DFT results

## C12H10N4O3 (P-1)
r2SCAN+rVV10 results
formation enthalpy: -0.13 eV per atom

## Ba2Au (No. 12)
r2SCAN+rVV10 results
formation enthalpy: -0.52 eV per atom

## NaCo(SO4)2 (No. 12)
r2SCAN+U results
formation enthalpy: -1.61 eV per atom

## CsTl2NpCl6 (No. 14)
r2SCAN+U results
formation enthalpy: -1.90 eV per atom

## Ta4V2Si5 (No. 72)
DFT-r2SCAN results
formation enthalpy: -0.61 eV per atom

## Pb9(ClO4)2F16 (No. 148)
r2SCAN+rVV10 results
formation enthalpy: -1.89 eV per atom

## Mg2ZnIrO6 (No. 146)
DFT-r2SCAN results
formation enthalpy: -1.79 eV per atom

## CaAu2GeSe4 (No. 23)
r2SCAN+rVV10 results
formation enthalpy: -0.65 eV per atom

## PtAgSn2 (No. 164)
DFT-r2SCAN results
formation enthalpy: -0.28 eV per atom

## Fe15Ge (Cmmm)
DFT-r2SCAN results
formation enthalpy: -0.03 eV per atom

## Sc2Fe2C3 (No. 12)
DFT-r2SCAN results
formation enthalpy: -0.27 eV per atom

## Ra3Y2O5Cl2 (No. 139)
DFT-r2SCAN results
formation enthalpy: -3.26 eV per atom

## Li7Mg (No. 225)
DFT-r2SCAN results
formation enthalpy: -0.01 eV per atom

## γ-antimony trioxide
DFT-r2SCAN results
formation enthalpy: -1.37 eV per atom
measured: Sb4O6 (senarmontite, cubic, Fd-3m): formation enthalpy = -336.8 kcal/mol (298 K)

## KHf2(AsO4)3 (No. 167)
DFT-r2SCAN results
formation enthalpy: -2.31 eV per atom

## Rb2KLuBr6 (No. 225)
r2SCAN+rVV10 results
formation enthalpy: -2.01 eV per atom